crystal	system	method	remark	order of magnitude, log10(k/s⁻¹), of the forward rate with zero-point vibrational energy correction at 125 °C	order of magnitude, log10(k/s⁻¹), of the forward rate with zero-point vibrational energy correction at 400 °C	common logarithm of the zero-point-corrected back-reaction rate in s⁻¹ at 125 °C	common logarithm of the zero-point-corrected back-reaction rate in s⁻¹ at 400 °C
three-coordinated Si defect (2 × Si, 1 × O neighbors) near the interface of Si(001) with SiO₂	1.2 Å into the Si from interface 1, total charge -1, reaction: Si-H → bare Si + H in a nearby bond	HSE06 + transition-state theory with a kT/h prefactor	one path at one site in one model; a carrier stays in the bands, so the reacting atoms have another charge; this method missed its lab check	-23.1	-8.2	7.1	9.7